Calculated properties

crystal  symmetry  system  theory  result
CdZn4S3Se2  I-4m2  -  PBEsol  θD from the mean sound velocity 286.1 K
Mo3VSeTe7  P3m1  S substituting for Te (site 6 of 7), 1 in 21  r²SCAN+rVV10  computed energy separation between the highest filled and lowest empty states 0.000 eV
Hf4Se5Te3  Pm  neutral Te interstitial, 24-atom cell, from the pure elements  PET-OMat-S+D3(BJ) (machine-learned potential)  defect formation energy 2.96 eV
InGa3Al2N6(10-10) surface  P31m  9.6 Å thick film  HSE06  conduction band minimum below the vacuum level 3.55 eV